Simulation summary

Q: What does Boltzmann equation in the hybrid HSE06 give for Rb2CuTaTe4 (Fddd) (temperature: 300)?
A: The mode-averaged phonon linewidth normalized by frequency at 300 K with the HSE06 hybrid functional is 9.8 %.

Q: What does r2SCAN+U give for CuNiO2 (Cmmm)?
A: The total magnetic moment per atom is 0.00 Bohr magnetons per atom.

Task: estimate the DFT (r2SCAN) result for Zr8N7 (P4/mmm).
Answer: heat of formation -1.82 eV per atom

Q: What does DFT (r2SCAN) give for NbFeSb (F-43m)?
A: The cell volume per atom is 17.3 Å3/atom.